Calculated properties

wurtzite aluminum nitride [P63mc], N_i-Ge_Al pair, charge +1, spin 1/2, about Cs symmetry, nucleus: Al with 4 N at 1.86 to 1.88 Å, 1.88 Å from the atom with the most spin
functional: DD-PBE0 on HSE06 geometries
quadrupole coupling constant C_Q(²⁷Al): 9.22 MHz
net unpaired spin inside the atomic Voronoi polyhedron: 0.006 electrons

alpha-alumina [R-3c], F_O-F_O pair, charge -1, spin 1/2, about C1 symmetry, nucleus: Al with 1 F at 1.89 Å and 2 O at 1.89 to 1.93 Å, with the most spin
functional: PBEsol on HSE06 geometries
remark: this charge is never the stable one
quadrupole coupling constant C_Q(²⁷Al): 12.8 MHz
net unpaired spin inside the atomic Voronoi polyhedron: 0.229 electrons